First-principles data

Calculations on the (100) surface plane of Y2Pt2Bi in P4/mbm (film thickness 11.8 Å) with DFT-HSE06 yield an electron work function of 3.4 eV.